crystal	theory	remark	molar reaction enthalpy Δ_rH at T = 298 K [kJ mol⁻¹]
the gas-phase ligand exchange TaI5 + SiH2Cl2 → TaHI4 + SiHCl2I	PBE0-D3(BJ)//ωB97X-D3(BJ)	not checked against measurements	20.5